Within r2SCAN molecular dynamics, a primary knock-on gallium atom in Ga1 P1 (F-43m) (bonded to 4 P, 144-atom cell at 0 K, kicked along [-1 -0.72 0.65], 11° from pointing at a bonded neighbour, on a line that passes 0.5 Å from the P atom 2.3 Å ahead) is found to have a greatest kinetic energy of any other atom (after a recoil of 17.2 eV) of 10.1 eV, a greatest kinetic energy of any other atom (after a recoil of 18.8 eV) of 11.2 eV and a greatest kinetic energy of any other atom (after a recoil of 20.6 eV) of 12.4 eV.
Within r2SCAN molecular dynamics, a primary knock-on silicon atom in N2 O1 Si2 (sinoite structure, axes c < b < a, bonded to 3 N and 1 O, 200-atom cell at 0 K, kicked along [0.4 -1 0.14], 32° from pointing at a bonded neighbour, on a line that passes 0.5 Å from the Si atom 3.0 Å ahead) is found to have a greatest kinetic energy of any other atom (after a recoil of 11.9 eV) of 2.8 eV, a greatest kinetic energy of any other atom (after a recoil of 17.2 eV) of 4.1 eV, a greatest kinetic energy of any other atom (after a recoil of 20.6 eV) of 4.8 eV, a greatest kinetic energy of any other atom (after a recoil of 24.8 eV) of 5.8 eV, a greatest kinetic energy of any other atom (after a recoil of 29.7 eV) of 6.8 eV and a greatest kinetic energy of any other atom (after a recoil of 35.7 eV) of 7.9 eV.